Computed values

crystal, symmetry, case, functional, result, expt.
PdBi2MnO6, C2/c, -, PBE+U, lattice parameter along the a axis 9.825 Å; lattice constant b 5.706 Å; lattice parameter c 10.10 Å; lattice angle β of the conventional cell 109.5 deg, -
cubic CsPbBr3, Pm-3m, -, DFT-r2SCAN, lattice parameter along the a axis 5.945 Å; mass density 4.583 g/cc; avg. NN distance r_NN 3.219 Å, "a = 5.874 Å (perovskite, high-temperature form); CsPbBr3 (orthorhombic, Pnma): density = 4.86 g/cm³"
orthorhombic SnTeO4, Cmmm, -, DFT-PBEsol, lattice parameter along the a axis 6.957 Å; lattice constant b 6.973 Å; lattice parameter c 3.300 Å; mass density 6.437 g/cc; avg. NN distance r_NN 2.098 Å, -
trigonal Mn2PCl, P3m1, spin-unpolarized, DFT-PBEsol, lattice parameter along the a axis 2.830 Å; lattice parameter c 7.399 Å; mass density 5.706 g/cc; avg. NN distance r_NN 2.204 Å, -